First-principles data

Cs2AgAuBr5Cl (Fmm2); optB88-vdW; energy of mixing ΔE_mix (reference states: Cs2AgAuCl6 and Cs2AgAuBr6, both in space group I4/mmm): 2.963 meV per atom